Calculated properties

Q: What does rev-vdW-DF2 give for the reaction Zr(N(CH3)2)* + H* → Zr* + HN(CH3)2* on Al-terminated D023-ZrAl3(110)?
A: The Zr-N distance in the transition state (breaking bond) is 2.52 Å, the N-H distance in the transition state (forming bond) is 1.27 Å, the magnitude of the transition state's imaginary frequency (rigid slab) is 1124 cm-1, the net Bader charge on the adsorbate in the transition state is 0.11 e and the zero-point correction to the forward barrier is 0.01 eV.